Simulation summary

crystal, system, functional, remark, thermodynamic charge transition level ε(-1/-2) above the valence-band maximum of bixbyite In2O3 [eV]
interstitial O near the interface of amorphous Al2O3 on bixbyite In2O3(001), "0.0 Å into the amorphous Al2O3 from interface 2, bonded to 2 Al + 1 O at charge +2, bonded to 4 In at charge -2", TASK, one site in one model; a metastable level in HSE06; the defect moves or rebonds away from this site; its depth differs with its charge; the same calculation in HSE06 missed its lab check, 1.27